First-principles data

Task: estimate the HSE06 result for Nd2Sn2O7 (space group Fd-3m) (remark: 4f levels left out).
Answer: theoretical smallest direct gap 4.44 eV
As measured, it has a band gap of 3.5 eV (pyrochlore).

Q: What does Boltzmann equation in r2SCAN give for Pt₂IrTeSe₅ (space group Pm) (temperature: 300)?
A: The κl,avg (300 K, phonon BTE, r2SCAN) is 18.09 W/m-K, the lattice thermal conductivity along the least conductive direction at room temperature (r2SCAN) is 3.38 W/m-K, the r2SCAN anisotropy ratio (max/min) of the lattice thermal conductivity κL at room temperature is 10.3, the mean relative phonon linewidth at room temperature (r2SCAN) is 0.3 % and the Wigner coherence term as a fraction of the total lattice thermal conductivity at room temperature (r2SCAN, Boltzmann transport) is 0.49 %.

Task: estimate the r2SCAN, quasi-harmonic to first order result for CaWN₂ (calcium tungsten nitride) (space group P2₁/m).
Answer: direction-averaged linear expansion coefficient αL(300 K) computed with the r2SCAN functional 7.2 ppm/K, linear thermal expansivity α averaged from 300 K to 1000 K using the r2SCAN meta-GGA 8.5 ppm/K, average Grüneisen parameter at room temperature (r2SCAN) 1.65 and isochoric temperature derivative of pressure at room temperature from r2SCAN 4.53 MPa/K

Q: What does DD-RSH-CAM with spin-orbit coupling give for ε-Bi2O3 (space group Pccn)?
A: The offset of the lowest direct gap above the band gap calculated with DD-RSH-CAM is 0.00 eV.